formula  case  method  remark  separation of cation layers 7 and 8 (layer 1 at the face with positive polarization charge) [Å]
a free-standing (011) film of 8 cation layers cut from polar orthorhombic (Pca21) Hf0.5Zr0.5O2  polar axis c, Hf and Zr in alternate planes, with 1 × (O replaced by NH) on each face per 37 Å² cell  r²SCAN+rVV10  not checked against measurements; it may have no barrier to the lower form; only metastable  1.540